Computed values

formula; symmetry; case; functional; remark; surface binding energy per adsorbed F atom with respect to ½ F2 (negative if favourable, not ZPE-corrected) [eV]
iridium; Fm-3m; freestanding 1.16-nm-thick (100)-oriented thin film, 6 atomic layers, with 6.7 F atoms/nm² adsorbed in an ordered layer on the top face; PBEsol on rescaled r2SCAN geometries; not checked against measurements; -2.66